Within DFT-r2SCAN, orthorhombic nickel monoboride (Cmcm) is found to have a √⟨u_a²⟩ of Ni at 298 K of 0.066 Å, an rms displacement of Ni along the b axis at 298 K of 0.057 Å, a root-mean-square displacement of nickel along the c axis at 298 K of 0.068 Å, a √⟨u_a²⟩ of B at 298 K of 0.072 Å, an rms displacement of B along the b axis at 298 K of 0.066 Å and a root-mean-square displacement of boron along the c axis at 298 K of 0.063 Å.
Within DFT-r2SCAN, orthorhombic Ba2Si5N8 (Pmn2_1) is found to have a √⟨u_a²⟩ of Ba at 298 K of 0.072 Å, an rms displacement of Ba along the b axis at 298 K of 0.073 Å, a root-mean-square displacement of barium along the c axis at 298 K of 0.076 Å, a √⟨u_a²⟩ of Si at 298 K of 0.052 Å, an rms displacement of Si along the b axis at 298 K of 0.053 Å and a root-mean-square displacement of silicon along the c axis at 298 K of 0.053 Å.
monoclinic La2OC2N4 (C2/c) was studied in DFT-r2SCAN, where its √⟨u_a²⟩ of La at 298 K equals 0.074 Å, its rms displacement of La along the b axis at 298 K equals 0.080 Å, its root-mean-square displacement of lanthanum along the c axis at 298 K equals 0.078 Å, its √⟨u_a²⟩ of C at 298 K equals 0.087 Å, its rms displacement of C along the b axis at 298 K equals 0.091 Å and its root-mean-square displacement of carbon along the c axis at 298 K equals 0.091 Å.
Within r2SCAN+U, monoclinic In2MnNiO6 (P2_1/c) is found to have a √⟨u_a²⟩ of In at 298 K of 0.065 Å, an rms displacement of In along the b axis at 298 K of 0.060 Å, a root-mean-square displacement of indium along the c axis at 298 K of 0.077 Å, a √⟨u_a²⟩ of O at 298 K of 0.075 Å, an rms displacement of O along the b axis at 298 K of 0.074 Å and a root-mean-square displacement of oxygen along the c axis at 298 K of 0.081 Å.
triclinic CaSi2B2O8 (P-1) was studied in DFT-r2SCAN, where its √⟨u_a²⟩ of Ca at 298 K equals 0.073 Å, its rms displacement of Ca along the b axis at 298 K equals 0.074 Å, its root-mean-square displacement of calcium along the c axis at 298 K equals 0.131 Å, its √⟨u_a²⟩ of Si at 298 K equals 0.055 Å, its rms displacement of Si along the b axis at 298 K equals 0.057 Å and its root-mean-square displacement of silicon along the c axis at 298 K equals 0.052 Å.
Within DFT-r2SCAN, Zn4TeSe2S (I-42m) is found to have a root-mean-square displacement of zinc along the c axis at 298 K of 0.111 Å, a 298 K rms displacement ⟨u_⊥c²⟩^(1/2) of zinc atoms of 0.111 Å, a root-mean-square displacement of tellurium along the c axis at 298 K of 0.096 Å, a 298 K rms displacement ⟨u_⊥c²⟩^(1/2) of tellurium atoms of 0.094 Å, a root-mean-square displacement of selenium along the c axis at 298 K of 0.094 Å and a 298 K rms displacement ⟨u_⊥c²⟩^(1/2) of selenium atoms of 0.094 Å.
Within r2SCAN+rVV10, monoclinic La4N2Te2S (C2/m) is found to have a √⟨u_a²⟩ of Te at 298 K of 0.099 Å, an rms displacement of Te along the b axis at 298 K of 0.098 Å, a root-mean-square displacement of tellurium along the c axis at 298 K of 0.097 Å, a √⟨u_a²⟩ of S at 298 K of 0.091 Å, an rms displacement of S along the b axis at 298 K of 0.090 Å and a root-mean-square displacement of sulfur along the c axis at 298 K of 0.093 Å.
Within DFT-r2SCAN, tetragonal NiFeZr2Sb2 (I-42d) is found to have a root-mean-square displacement of antimony along the c axis at 298 K of 0.063 Å and a 298 K rms displacement ⟨u_⊥c²⟩^(1/2) of antimony atoms of 0.063 Å.
Within DFT-r2SCAN, orthorhombic AgYSe2 (P2_12_12_1) is found to have a √⟨u_a²⟩ of Ag at 298 K of 0.219 Å, an rms displacement of Ag along the b axis at 298 K of 0.136 Å, a root-mean-square displacement of silver along the c axis at 298 K of 0.143 Å, a √⟨u_a²⟩ of Y at 298 K of 0.098 Å, an rms displacement of Y along the b axis at 298 K of 0.108 Å and a root-mean-square displacement of yttrium along the c axis at 298 K of 0.100 Å.
Within r2SCAN+rVV10, tetragonal CaSr4Te5 (I4/mmm) is found to have a root-mean-square displacement of strontium along the c axis at 298 K of 0.108 Å, a 298 K rms displacement ⟨u_⊥c²⟩^(1/2) of strontium atoms of 0.105 Å, a root-mean-square displacement of calcium along the c axis at 298 K of 0.110 Å, a 298 K rms displacement ⟨u_⊥c²⟩^(1/2) of calcium atoms of 0.126 Å, a root-mean-square displacement of tellurium along the c axis at 298 K of 0.103 Å and a 298 K rms displacement ⟨u_⊥c²⟩^(1/2) of tellurium atoms of 0.105 Å.
monoclinic TiCr2Na2S6 (C2/m) was studied in DFT-r2SCAN, where its √⟨u_a²⟩ of Na at 298 K equals 0.142 Å, its rms displacement of Na along the b axis at 298 K equals 0.142 Å, its root-mean-square displacement of sodium along the c axis at 298 K equals 0.122 Å, its √⟨u_a²⟩ of Cr at 298 K equals 0.078 Å, its rms displacement of Cr along the b axis at 298 K equals 0.082 Å and its root-mean-square displacement of chromium along the c axis at 298 K equals 0.096 Å.
monoclinic Ru2MgSr6O12 (C2/m) was studied in DFT-r2SCAN, where its √⟨u_a²⟩ of Sr at 298 K equals 0.086 Å, its rms displacement of Sr along the b axis at 298 K equals 0.087 Å, its root-mean-square displacement of strontium along the c axis at 298 K equals 0.071 Å, its √⟨u_a²⟩ of Mg at 298 K equals 0.063 Å, its rms displacement of Mg along the b axis at 298 K equals 0.063 Å and its root-mean-square displacement of magnesium along the c axis at 298 K equals 0.075 Å.